DFT results

When Hf0.5Zr0.5O2:Co (6.25 cat%) in the monoclinic P21/c phase with compensating V_O on 3.12% of sites (zero stress, one Hf15Zr15Co2O62 special quasirandom structure (SQS)) is calculated with HSE06 on r²SCAN+rVV10 geometries (remark: not checked against measurements), the calculated electronic band gap (counting any defect levels) is 4.4 eV.

We ran ωB97M-V//ωB97X-D3(BJ) on gaseous TiF(OH)⁻ (doublet, anion of: fluoro(hydroxo)titanium) and found that its ΔE_elec (quartet − doublet) is 0.48 eV.

When cubic SrSi2 (r2SCAN-relaxed structure) is calculated with PBEsol (remark: it has a gap, or nearly one, in some functional, so may be no metal), the ρ₀ × λ, isotropic constant electron mean free path is 84.0 ×10⁻¹⁶ Ω m².

We ran r²SCAN on Al-doped tetragonal (P42/nmc) HfO2 with Al on 6.25% of cation sites and compensating vacancies on 1.56% of O sites (coherent with the (111) plane of the polar phase at +2% biaxial strain, in its own most stable orientation, one SQS supercell (Hf30Al2O63)) (remark: the same calculation in r2SCAN+rVV10 missed its lab check; the tetragonal cell is distorted, and is tetragonal only on average) and found that its orientationally averaged static dielectric constant, clamped cell is 35.6, its static permittivity normal to the film at fixed strain, with its fourfold axis at about 55° to the film's normal is 28.1, its lowest principal clamped static permittivity ε^S is 21.5, its intermediate principal value of the clamped static dielectric tensor is 34.0 and its highest principal static k value at fixed strain is 51.4.

We ran HSE06 on Si-site B next to Si-site P in alpha-quartz SiO2 (space group P3221) (charge -1, spin 1/2, about C1 symmetry, nucleus: O with 1 P at 1.61 Å and 1 Si at 1.62 Å, 1.61 Å from the atom with the most spin, the lower in isotropic coupling's size of 2 such) (remark: this charge is never the stable one) and found that its Fermi contact hyperfine coupling a_iso of ¹⁷O is -19.9 MHz, its uniaxial hyperfine constant b of the oxygen-17 nucleus (A∥ = a + 2b) is -3.31 MHz, its electric quadrupole interaction constant eQV_zz/h of O-17 is -7.82 MHz, its EFG asymmetry parameter η is 0.33, its integrated spin magnetization in the atom's Voronoi volume is 0.021 electrons and its s-projected spin magnetization within the atom's PAW sphere is 0.002 electrons.

We ran LC-ωPBE-D3(BJ)/SMD//B3LYP-D4 on the oxidation of the Ge–H bond in the SiGe cluster model Ge(GeH3)2(SiH3)–H by H2O2 in aqueous solution (extra explicit H2O: 3, etchant: 1 mol/L, mechanism: one-step oxidation) (remark: this method missed its lab check; B3LYP-D4 and ωB97M-V disagree, so the saddle may be misplaced; ωB97M-V's barriers for Ge and SiGe are far above those from measured etch rates) and found that its effective activation Gibbs energy at 25 °C (maximum rise above the lowest preceding minimum, reactants included) is 178.1 kJ/mol and its log10 of the reaction rate per bond in 1/s from the Eyring equation at 25 °C with 1 M etchant is -18.4.

We ran transition-state theory on rev-vdW-DF2//r²SCAN+rVV10 on the etch step (*Si)2SiBr2 + HBr(g) → (*Si)SiBr3 + *SiH (HBr breaking the Si-Si back bond; once the site has reacted with 1 HBr) on Br-terminated Si(100)-(2×1), one Br per dimer atom (surface area of 1.18 nm² per cell) (remark: r2SCAN+rVV10 missed its lab check on barriers; a lower path may exist; includes the strain of a crowded layer) and found that its common logarithm of the reaction frequency per free site in s⁻¹ at 25 °C, gas supplied at 1 Torr is -23.9, its common logarithm of the reaction frequency per free site in s⁻¹ at 250 °C, gas supplied at 1 Torr is -12.7, its common logarithm of the reaction frequency per free site in s⁻¹ at 600 °C, gas supplied at 1 Torr is -6.6, its log10 k_ads→TS (s⁻¹) at 25 °C, adsorbed state as reactant is -17.8 and its log10 k_ads→TS (s⁻¹) at 250 °C, adsorbed state as reactant is -5.4.

When the O interstitial in IrSi (space group Pnma) (p(O2) = 1 bar, compound formation neglected) is calculated with r²SCAN+rVV10 on rescaled r²SCAN geometries (remark: not checked against measurements), the log10 of the equilibrium concentration of dissolved O in atoms per host atom at 100 °C is -5.7, the log10 of the equilibrium concentration of dissolved O in atoms per host atom at 400 °C is -5.2 and the log10 of the equilibrium concentration of dissolved O in atoms per host atom at 800 °C is -5.0.